NiCo₃Mn₄ (space group Amm2, #38) by r²SCAN (remark: doubtful: a missing or small moment may come from starting with too little spin, or none) => K_0 297 GPa